Calculated properties

- CrTiF₅ (#15): r2SCAN magnetic moment 0.0 Bohr magnetons per atom; vs lab value: saturation moment per atom = 0.254 μB (spontaneous, extrapolated to 0 K)
- YSc3O6 (C2/c): PBE magnetic moment 0.0 Bohr magnetons per atom